Calculations on SrPaF7 in P21/m (element: F, temperature: 800, vacancies: 0) with PET-MAD corrected by r2SCAN, by classical dynamics yield a log₁₀ of the MD-simulated 800 K F self-diffusivity D* (defect-free lattice, DFT-corrected machine-learning potential, may be an upper limit) of -5.35 cm²/s, a base-10 logarithm of the partial ionic conductivity of fluorine at 800 K with no defects introduced (value or upper bound) of -0.50 log₁₀ of S/cm and a F diffusion activation energy Ea (pristine crystal, MD with a DFT-corrected MLIP) of 0.13 eV.